With r2SCAN+rVV10, we obtain for BaCaHgSb$_2$ (Cmc2$_1$, orthorhombic) a m*$_{DOS}$ (electrons) of 0.48 m0, an effective density of states in the conduction band at 300 K of 8.4e+18 per cm³, an energy separation to the next conduction band of 0.33 eV, an effective hole mass of 0.26 m0, a DOS effective mass m*$_{DOS}$ (holes) of 0.30 m0 and a valence-band effective DOS at 300 K of 4.1e+18 per cm³.
With r2SCAN, we obtain for MgPdF$_4$ (Cmmm, orthorhombic) an electron m* (∥ c) of 3.7 m0, an electron effective mass along a of 8.6 m0 and a conduction-band effective mass along b of 10 m0.